{"compound": "ScAgP2S6", "space_group": "P-31c", "system": "sheet, 2 layers", "method": "r²SCAN", "m_e* [m_0]": 2.91}
{"compound": "Mo3S5Se", "space_group": "Cm, no. 8", "method": "PBE+D3(BJ)", "remark": "doubtful", "m_e* [m_0]": 0.60}
{"compound": "Hf3ZrO8", "space_group": "I-42m", "method": "GGA-PBE", "m_e* [m_0]": 0.88}
{"compound": "Ti2HfVO8", "space_group": "Pm", "method": "revTPSS", "m_e* [m_0]": 1.77}
{"compound": "AsH2O10PZn4", "space_group": "P1, no. 1", "method": "DFT-LDA", "m_e* [m_0]": 0.40}
{"compound": "Ge2SSe", "space_group": "Pmc21", "method": "rev-vdW-DF2", "m_e* [m_0]": 0.24}
{"compound": "AlAsGa3InP4", "space_group": "Cm, no. 8", "method": "r²SCAN", "remark": "doubtful", "m_e* [m_0]": 0.32}
{"compound": "As3N5", "space_group": "Imm2, no. 44", "method": "optB88-vdW", "m_e* [m_0]": 0.23}
{"compound": "GeAs", "system": "sheet", "method": "r²SCAN", "remark": "doubtful", "m_e* [m_0]": 0.25}
{"compound": "ordered SnSe0.625S0.375", "space_group": "Cm, no. 8", "method": "rev-vdW-DF2", "m_e* [m_0]": 0.21}
{"compound": "BiSb3Se3Te3", "space_group": "Cm, no. 8", "system": "2D slab, 1L", "method": "PBE+D3", "m_e* [m_0]": 0.11}
{"compound": "YLuTaNbO8", "space_group": "P2", "method": "GGA-PBE", "m_e* [m_0]": 3.61}
{"compound": "F3LaLuN3Y2", "space_group": "Pm, no. 6", "method": "GGA-PBE", "m_e* [m_0]": 0.85}
{"compound": "Br3ClK2Pd", "space_group": "Amm2, no. 38", "method": "GGA-PBEsol", "m_e* [m_0]": 0.77}
{"compound": "Al3CdGaO8Zn", "space_group": "R3m, no. 160", "method": "GGA-PBEsol", "m_e* [m_0]": 0.30}
{"compound": "TiGe2O6", "space_group": "C2", "method": "DFT-LDA", "remark": "doubtful", "m_e* [m_0]": 1.42}